LDA run on bilayer of GaSe-type GaInS2 (S-Ga-In-S from the bottom) on ZrS2 sliding from AbC AbbA to AbC BccB stacking, anion positions in capital letters, lowest plane first, strained to remove the lattice mismatch (remark: not checked against measurements) finished: peak interlayer shear stress (out of AbC AbbA stacking) = 530 MPa
BEEF-vdW on rev-vdW-DF2 geometries run on clean rutile TiO2(110) slab, ordered monolayer of the carboxylic acid C3H6O2 (R-COOH → RCOO* + H*, R = ethyl, H* on a surface anion), packing density 5.23 molecules/nm², 2 per supercell (remark: not checked against measurements; sensitive to the slab's thickness; not every molecule is bonded to the surface; protons moved, so the layer isn't quite the equation's product) finished: reaction energy per molecule relative to the uncoated surface and gas-phase molecules (negative = favorable) = -1.10 eV
PBE0-D3(BJ)/SMD//B3LYP-D4 run on Ge-Si bond oxidation of the SiGe model cluster Ge(OH)3-SiH3 by aqueous peroxyacetic acid/HF, 1 mol dm⁻³ preassociated etchant, 3 further water molecules treated explicitly, oxidation in more than one elementary step (remark: this method missed its lab check; in ωB97M-V/SMD it lies below a neighboring minimum, so is no barrier from that side) finished: free energy of the H-transfer transition state TS3 relative to the isolated reactants at 25 °C = 37.6 kJ mol⁻¹, free energy of the sixth TS referenced to infinitely separated reactants (H transfer) at 25 °C = -1.8 kJ mol⁻¹
r²SCAN run on amorphous InGaO_x (In/Ga = 1/1), In atom (with a share of the trapped electrons; neighbours O at 2.06, 2.11 and 2.24 Å; nearest metal In at 2.79 Å; 4.55 Å from the defect) at interstitial H (charge -1; as a hydroxyl; nearest metals Ga at 2.3 Å, Ga at 2.6 Å, In at 2.6 Å, Ga at 2.7 Å and In at 2.7 Å) (remark: not checked against measurements; a learned potential made the glass; metals trap two of the electrons, and in HSE06 such forms are almost never as stable as charge +1; includes a lasting rearrangement of the glass; without the cell's charged background, about 0.2 eV higher per unit of positive charge; with the core hole its sign may differ) finished: initial-state In 1s binding energy relative to the average for indium in the defect-free film = 0.52 eV, defect-induced initial-state shift in the In 1s binding energy of the same atom = 0.18 eV
HSE06 on r²SCAN geometries run on amorphous Ga-Zn oxide (Ga:Zn = 1:2), Zn atom (bonded to 4 O; 3.95 Å from the defect) at an O vacancy holding one H (charge +1; as H on metal; the missing O was bonded to 1 Ga and 2 Zn; nearest metals Ga at 1.8 Å, Zn at 1.9 Å, Zn at 2.6 Å, Zn at 3.4 Å and Ga at 3.4 Å) (remark: such values missed their lab check; a learned potential made the glass) finished: nuclear quadrupole coupling constant C_Q of ⁶⁷Zn = 16.1 MHz
HSE06 on r²SCAN geometries run on OH-bearing amorphous SiO2, rearranged, recoil ejection of Si from the surface, kick along the outward normal to the Si atom and not to its ligands, which has 4 Si-O bonds to the surface or its ligands and lies 2.57 Å below the highest atom, 1.45 nm² cell at 0 K (remark: not checked against measurements; a learned potential made the glass) finished: energy to remove a neutral Si atom to infinity without relaxation = 21.03 eV
TASK run on interstitial Si near the interface of HfO2/SiO2 on Si(001), 2.6 Å into the amorphous SiO2 from interface 1, the upper (001) face of Si against SiO2, bonded to 2 O at charge +2, bonded to 1 O + 2 Si at charge -2 (remark: one site in one model; includes a wider rearrangement of the stack; the defect moves or rebonds away from this site; its depth differs with its charge; the same calculation in HSE06 missed its lab check) finished: effective correlation energy U for defect charge q = +1 = -0.70 eV
HSE run on Ga vacancy containing extra H near the interface of amorphous HfO2 on amorphous InGaZnO4, within non-crystalline InGaZnO4, 1.0 Å from interface no. 1 (remark: one site in one model; includes a wider rearrangement of the stack; the defect moves or rebonds away from this site; not checked against measurements) finished: H binding energy relative to interstitial H 5.8 Å into a-InGaZnO4, positive if bound, EF at the CBM of a-InGaZnO4 = 0.97 eV
HSE06 ΔSCF on r²SCAN geometries run on amorphous 5:1:6 indium-gallium-zinc oxide, Zn atom (neighbours O at 1.99, 1.99, 2.12 and 2.41 Å; H at 1.69 Å; nearest metal In at 2.97 Å; 1.69 Å from the defect) at interstitial H (charge -1; as H on metal; nearest metals Zn at 1.7 Å, Zn at 1.9 Å, In at 2.3 Å, Zn at 2.5 Å and Zn at 3.1 Å) (remark: not checked against measurements; a learned potential made the glass; usually not the lowest form at this charge; includes a lasting rearrangement of the glass; without the cell's charged background, about 0.2 eV higher per unit of positive charge) finished: Zn 2p chemical shift in binding energy, referenced to the average of all Zn sites in the defect-free film = 0.09 eV
PBEsol on HSE06 geometries run on alpha-Al2O3 in #167, nearest-neighbor Hf_Al–Y_Al pair, charge 0, spin 1/2, about C3 symmetry, nucleus: O with 3 Al at 1.84 to 1.98 Å and 1 Hf at 2.04 Å, 2.04 Å from the atom with the most spin, mean of 3 alike (remark: the sign means little, as η is near 1) finished: quadrupolar coupling constant χ of oxygen-17 = 2.40 MHz
HSE06 on r²SCAN+rVV10 geometries run on Mg-Hf codoped zincblende AlN with 12.5% and 12.5% of the cations replaced, respectively, stress-free, Al36Mg6Hf6N48 SQS supercell, one configuration (remark: not checked against measurements) finished: relative energy (wurtzite phase = 0) = 41.8 meV per formula unit
PBEsol with a finer k-mesh on r²SCAN+rVV10 geometries run on a shorted capacitor of wurtzite Al0.67Sc0.33N (0001) between W(110) electrodes, 8 cation planes thick, ordered alloy with zigzag chains of the rarer cation, bcc W strained to fit the film, abrupt single-domain model, with 1 N added for each outermost cation at its top interface, polarized away from the top interface (remark: not checked against measurements; an electrode reconstructed; includes any change in the interface's reconstruction) finished: uncorrected reaction energy for N uptake by the stoichiometric interface from N2 at 0 K = -0.47 eV per N added
r²SCAN run on amorphous In-Ga-Zn oxide (In:Ga:Zn = 2:3:1), O atom (bonded to 1 In and 2 Ga; 3.70 Å from the defect) at interstitial H (charge +1; as a hydroxyl; nearest metals Ga at 2.4 Å, Ga at 2.6 Å, In at 2.7 Å, Ga at 2.8 Å and Ga at 3.0 Å) (remark: such values missed their lab check; a learned potential made the glass) finished: ¹⁷O quadrupole coupling constant (C_Q) = 4.27 MHz, EFG asymmetry parameter η = 0.51
ωB97M-V/SMD//B3LYP-D4 run on second intermediate in the aqueous cleavage of the Si-O bond of the SiO2 model cluster Si(OSiH3)(OH)F-OSiH3 by H3PO4 in the presence of H3O⁺, 3 further explicit waters, etchant at 1 mol/L, its parts already together, associative path; at this point: adduct finished: bond order (Wiberg) of the Si–O linkage to the departing fragment = 0.33, IAO charge on the central Si atom = 1.94 e, net atomic charge of the leaving O from IAO population analysis = -0.83 e
r²SCAN run on amorphous InGaO_x (In/Ga = 1/5), O atom (bonded to 1 In and 2 Ga; 2.38 Å from the defect) at an O vacancy holding one H (charge -1; as H on metal; the missing O was bonded to 3 Ga; nearest metals Ga at 1.6 Å, Ga at 1.8 Å, Ga at 2.5 Å, Ga at 3.4 Å and Ga at 3.6 Å) (remark: not checked against measurements; a learned potential made the glass; metals trap two of the electrons, and in HSE06 such forms are almost never as stable as charge +1; without the cell's charged background, about 0.2 eV higher per unit of positive charge; with the core hole its sign may differ) finished: initial-state O 1s binding energy relative to the average for oxygen in the defect-free film = -0.04 eV, defect-induced initial-state shift in the O 1s binding energy of the same atom = 0.01 eV
harmonic transition-state theory on rev-vdW-DF2 run on loss of one F atom from adsorbed SiFI to the surface, forming SiI* and F*, on Si-terminated Mo5Si3(110) (remark: this method missed its lab check on barriers) finished: log10 of the rate constant of the forward reaction in s⁻¹ at 200 °C = 3.7, log10 of the rate constant of the forward reaction in s⁻¹ at 300 °C = 5.2, log10 of the rate constant of the forward reaction in s⁻¹ at 400 °C = 6.3, log10 of the reverse reaction rate per site in s⁻¹ at unit coverages and 300 °C = 8.0
r²SCAN run on amorphous InZnO_x (In/Zn = 1/3), O atom (bonded to 2 In and 2 Zn; 3.85 Å from the defect) at an O vacancy holding two H (charge 0; as two H on metals; the missing O was bonded to 3 In and 1 Zn; nearest metals In at 1.7 Å, Zn at 2.3 Å, In at 2.4 Å, In at 2.7 Å and In at 3.6 Å) (remark: such values missed their lab check; a learned potential made the glass; the sign means little, as η is near 1) finished: ¹⁷O quadrupole coupling constant (C_Q) = 1.61 MHz, EFG asymmetry parameter η = 0.96
r²SCAN run on IrAl in Pm-3m, V on Ir's site at the antiphase boundary on (110), with a shift of 1/2[1-11], after sliding sideways from the ideal structure (remark: not checked against measurements) finished: E_seg at the site nearest the fault plane, negative for binding = 0.185 eV
HSE run on cubic Sc2O3 in #206, nearest-neighbor Al_Sc–Va_Sc pair, in the energetically most favorable arrangement on its migration route (remark: a rival form or path lies close; the pair may not be bound; not checked against measurements) finished: V_rel (q = -3, EF = VBM) = 3.0 Å3, defect relaxation volume in charge state -3 at EF = E_CBM = -0.9 Å3
rev-vdW-DF2 run on cyclo[C(CH3)N(CH3)SiH2N(CH3)] on NiSi(010) with mixed Ni–Si termination (cell axes ordered b < a < c) finished: net QTAIM charge on the adsorbate = -1.10 e, work-function difference between the surface with and without the adsorbate, one adsorbate per 1.16 nm² = -0.93 eV, top harmonic vibrational frequency of the adsorbed species = 3015 cm⁻¹
HSE06 on r²SCAN geometries run on amorphous 5:1:3 indium-gallium-zinc oxide, O atom (bonded to 2 In and 1 Zn; to 3 In and 1 Zn without the defect; 3.34 Å from the defect) at interstitial H (charge +1; as a hydroxyl; nearest metals In at 2.5 Å, Ga at 2.5 Å, Zn at 2.9 Å, In at 2.9 Å and In at 3.1 Å) (remark: such values missed their lab check; a learned potential made the glass; includes a lasting rearrangement of the glass) finished: ¹⁷O quadrupole coupling constant (C_Q) = 5.20 MHz
LAK on r²SCAN geometries run on amorphous 1:4:1 indium-gallium-zinc oxide, O atom (bonded to 3 Ga; 2.83 Å from the defect) at interstitial H (charge -1; as H on metal; nearest metals Ga at 1.6 Å, Ga at 2.1 Å, In at 3.1 Å, Ga at 3.3 Å and Ga at 3.4 Å) (remark: such values missed their lab check; a learned potential made the glass; usually not the lowest form at this charge; includes a lasting rearrangement of the glass) finished: ¹⁷O quadrupole coupling constant (C_Q) = 4.54 MHz
GGA-PBEsol run on cation-codoped polar orthorhombic Hf0.5Zr0.5O2 containing Mg (3.12% of cation sites) and Ta (6.25% of cation sites), mechanically free, single SQS configuration Zr15Hf14Ta2MgO64, uniform polarization flip, spacer layers turn polar and polar layers turn into spacers (remark: the same calculation in r2SCAN+rVV10 missed its lab check; another path to the same state is lower; real films switch at far lower fields) finished: intrinsic coercive field for forward switching, from the steepest slope of the energy path = 14.8 MV/cm, intrinsic coercive field from the maximum slope of the switching path, backward = 13.4 MV/cm
r²SCAN+rVV10 run on one cesium atom on an unsupported InSe monolayer with one selenium vacancy on the upper side, adsorbed from above (remark: this method missed its lab check) finished: z − z_mid, with z_mid the mid-plane of the sheet = 4.91 Å
binary-encounter-Bethe (BEB) theory on G0W0 levels//ωB97X-D3(BJ) run on gaseous GaCl3(C2H4), name: trichloro(ethylene)gallium (remark: not checked against measurements) finished: total ionization cross section at an incident electron energy of 12 eV = 0.183 Å², total ionization cross section at an incident electron energy of 15 eV = 2.42 Å², total ionization cross section at an incident electron energy of 20 eV = 6.65 Å², total ionization cross section at an incident electron energy of 30 eV = 12.4 Å², total ionization cross section at an incident electron energy of 50 eV = 17.0 Å², total ionization cross section at an incident electron energy of 70 eV = 17.9 Å²
PBEsol on HSE06 geometries run on monoclinic HfO2 in P21/c, La on Hf's site next to W on Hf's site, charge 0, spin 1/2, about C1 symmetry, nucleus: O with 3 Hf at 2.09 to 2.39 Å, 1 W at 2.17 Å and 1 O at 2.32 Å, 2.17 Å from the atom with the most spin (remark: the sign means little, as η is near 1) finished: quadrupolar coupling constant χ of oxygen-17 = -2.32 MHz
r²SCAN run on amorphous InGaO_x (In/Ga = 1/2), O atom (bonded to 3 Ga at 1.81 to 2.04 Å), defect-free, melt-quenched sample 5 (remark: such values missed their lab check; a learned potential made the glass) finished: ¹⁷O quadrupole coupling constant (C_Q) = 5.61 MHz, EFG asymmetry parameter η = 0.63
ωB97M-V/SMD//B3LYP-D4 run on splitting of Sn(OH)-OSnOH (SnO model cluster) at the Sn–O bond by H2O2 (its O–O bond remaining unbroken) under aqueous conditions, plus 3 explicit H2O, etchant conc. 1 M, route beginning with attachment of the incoming group to the metal (remark: this method missed its lab check; the metal has fewer neighbors than in many solids, so may react far more easily than its film; the metal may hold too few waters; ωB97M-V's barriers on metals are below measured ones; forms with a further bridge, which can be much lower, were left out) finished: gas-phase electronic component of the free-energy barrier at 25 °C = 29.4 kJ mol⁻¹, contribution of implicit solvation to the free energy of activation at 25 °C = 11.1 kJ mol⁻¹, ZPE correction to the activation free energy at 25 °C = -6.2 kJ mol⁻¹, finite-temperature enthalpy correction to the Gibbs free energy barrier (without ZPVE) at 25 °C = -3.8 kJ mol⁻¹, entropic component of the activation free energy (−TΔS, 25 °C) = 7.6 kJ mol⁻¹
HSE run on 4H-SiC in P63mc, Cl on C's site next to Ti on Si's site, 4H polytype, charge 0, spin 1/2, on the quasi-cubic site of C and the quasi-cubic site of Si, about Cs symmetry, nucleus: Ti with 4 C at 1.96 to 2.39 Å, 1 Cl at 2.41 Å and 1 Si at 2.64 Å, part of the defect and with the most spin (remark: transition-metal guests' couplings missed their lab check; the ground state is unsure; much of the isotropic part may be the PAW potential's error; the orbital term is left out, and may be large) finished: smallest-magnitude principal value of the ⁴⁷Ti hyperfine tensor = 23.6 MHz, ⁴⁷Ti principal hyperfine coupling constant (intermediate in magnitude) = 23.9 MHz, largest-magnitude principal value of the ⁴⁷Ti hyperfine tensor = 60.9 MHz, core-polarization contribution to the ⁴⁷Ti isotropic hyperfine coupling = 44.6 MHz
RPBE run on ZnS in P63mc, wurtzite structure finished: length of lattice vector a = 3.896 Å, lattice parameter c = 6.382 Å
harmonic transition-state theory on RPBE//rev-vdW-DF2 run on the reaction Ti(CH3)Cl3* → Ti(CH3)Cl2* + Cl* on Al-terminated Al3Ti(110) precovered with 7.1 CH3 per nm², 1.4 nm² cell (remark: an adsorbed state may be short-lived; the layer has a lower arrangement that the search missed; the surface itself rearranges; the layer rearranges into a higher form than its reference, and a lower one may exist; the search may have missed a lower arrangement of the layer; the layer is metastable; a lower path may have been missed; only an estimate, as no saddle converged; may be too fast, as any rise to the separated fragments isn't counted; the reactant is unbound in this method, so this means little) finished: log10 of the rate constant of the forward reaction in s⁻¹ at 200 °C = -21.9, log10 of the rate constant of the forward reaction in s⁻¹ at 300 °C = -16.1, log10 of the rate constant of the forward reaction in s⁻¹ at 400 °C = -12.0
r²SCAN+rVV10 run on a free-standing (100) film of 8 cation layers cut from tetragonal (P42/nmc) Hf0.5Zr0.5O2, indexed on a 3.6 × 3.6 × 5.2 Å cell, Hf and Zr in alternate planes, bare (remark: not checked against measurements; it may have no barrier to the lower form; only metastable; the k-mesh can miss a band edge) finished: electron affinity from the bulk CBM, averaged over both surfaces = 2.42 eV